First-principles data

| Crystal | Space group | Case | Functional | Remark | Result |
|---|---|---|---|---|---|
| ordered Mg0.5Zn0.5Se | P-4m2, No. 115 | point defect Si_Zn, alloy with ordered site occupancies, growth conditions best suited to forming the defect, μ_Si − μ_Si(elemental) = 0 eV, μ_Zn − μ_Zn(elemental) = -0.81 eV | r2SCAN+rVV10 with HSE06 band edges | not checked against measurements | defect formation energy at the valence band maximum (q = +2) -1.66 eV; defect formation energy at the valence band maximum (q = +1) 0.22 eV; defect formation energy at the valence band maximum (q = 0) 2.07 eV; defect formation energy at the valence band maximum (q = -1) 5.22 eV; defect formation energy at mid-gap 1.28 eV |
| ScAl7N8 | Cm | vanadium (V, which isn't a vacancy) on Al's site, an ordered alloy, on the 2a site with 4 N neighbours at a mean 1.91 Å, in the growth that favours it most, with chemical potentials relative to the elements of -0.57 eV for V and -1.12 eV for Al | r2SCAN with HSE06 band edges | the host itself is unstable; the chemical potentials are unsure; an unsure finite-size correction; not checked against measurements | defect formation energy at the valence band maximum (q = -3) 16.70 eV |
| Dy2O3 | Ia-3 | W on Dy's site, on the 8a site with 6 O neighbours at a mean 2.28 Å, in the growth that favours it most, with chemical potentials relative to the elements of 0 eV for W and -4.06 eV for Dy | r2SCAN with HSE06 band edges | the guest's 4f shell is frozen; not checked against measurements | defect formation energy at the valence band maximum (q = +1) -1.58 eV; defect formation energy at the valence band maximum (q = 0) 2.44 eV; defect formation energy at mid-gap 0.32 eV |
| InAl3As4 | P-43m | Cu on In's site, an ordered alloy, in the growth that favours it most, with chemical potentials relative to the elements of 0 eV for Cu and -0.77 eV for In | r2SCAN with HSE06 band edges + a polaron self-interaction correction | not checked against measurements | defect formation energy at the valence band maximum (q = -1) 1.96 eV; defect formation energy at mid-gap 0.89 eV |
| Al7BN8 | Cm, No. 8 | point defect Fe_B, alloy with ordered site occupancies, growth conditions best suited to forming the defect, μ_Fe − μ_Fe(elemental) = 0 eV, μ_B − μ_B(elemental) = -1.72 eV | r2SCAN with HSE06 band edges | the host itself is unstable; the chemical potentials are unsure; not checked against measurements | defect formation energy at the valence band maximum (q = +2) -2.02 eV; defect formation energy at the valence band maximum (q = +1) -1.87 eV; defect formation energy at the valence band maximum (q = 0) -1.14 eV; defect formation energy at the valence band maximum (q = -1) 2.10 eV; defect formation energy at the valence band maximum (q = -2) 7.11 eV; defect formation energy at the valence band maximum (q = -3) 12.20 eV |
| ZrSiO4 | I41/amd, No. 141 | point defect Ni_i, under the most favourable growth conditions for the dopant, Δμ_Ni = 0 eV relative to the elemental phase | r2SCAN with HSE06 band edges | a lower state may be missing; the defect may not keep this charge in a larger cell; an unsure finite-size correction; not checked against measurements | defect formation energy at the valence band maximum (q = +4) -4.36 eV |
| zinc-blende GeSi | F-43m | Cu on Ge's site, with the pure elements as reservoirs | HSE06 | not checked against measurements | defect formation energy at the valence band maximum (q = 0) 2.54 eV |
| Mg3CdTe4 | P-43m | Rh on Mg's site, an ordered alloy, in the growth that favours it most, with chemical potentials relative to the elements of -0.04 eV for Rh and -1.28 eV for Mg | r2SCAN+rVV10 with HSE06 band edges | not checked against measurements | defect formation energy at the valence band maximum (q = +2) 1.24 eV; defect formation energy at the valence band maximum (q = +1) 1.42 eV; defect formation energy at the valence band maximum (q = 0) 2.04 eV; defect formation energy at the valence band maximum (q = -1) 3.94 eV; defect formation energy at the valence band maximum (q = -2) 7.08 eV; defect formation energy at mid-gap 2.04 eV |
| rhombohedral TiBaO3 | - | vanadium substituting for Ti, Δμ_i = 0 for all elements, relative to the elemental phases | HSE06 | a hybrid suits this metal reservoir poorly; not checked against measurements | defect formation energy at the valence band maximum (q = -3) 11.46 eV |
| ordered Mg0.25Zn0.75Se | P-43m, No. 215 | point defect Sb_Se, alloy with ordered site occupancies, growth conditions best suited to forming the defect, μ_Sb − μ_Sb(elemental) = -0.15 eV, μ_Se − μ_Se(elemental) = -1.7 eV | r2SCAN with HSE06 band edges | an unsure finite-size correction; not checked against measurements | defect formation energy at the valence band maximum (q = +4) 0.27 eV |
| ordered Hf0.5Zr0.5O2 | Cmmm, No. 65 | point defect Ba_Hf, dopant-favourable growth limit, (Δμ_Ba, Δμ_Hf) = (-5.74, -9.21) eV with respect to the elements | r2SCAN with HSE06 band edges | the host itself is unstable; the chemical potentials are unsure; not converged with the cell's size; not checked against measurements | defect formation energy at the valence band maximum (q = +2) 4.97 eV; defect formation energy at the valence band maximum (q = +1) 5.32 eV; defect formation energy at the valence band maximum (q = -2) 7.81 eV; defect formation energy at mid-gap 2.51 eV |
| zinc-blende GaSb | F-43m | Re on Ga's site, in the growth that favours it most, with chemical potentials relative to the elements of 0 eV for Re and -0.42 eV for Ga | r2SCAN+rVV10 with HSE06 band edges | an unsure finite-size correction; not checked against measurements | defect formation energy at the valence band maximum (q = +2) 3.36 eV; defect formation energy at the valence band maximum (q = +1) 3.04 eV; defect formation energy at the valence band maximum (q = 0) 3.02 eV; defect formation energy at the valence band maximum (q = -1) 3.86 eV; defect formation energy at mid-gap 3.02 eV |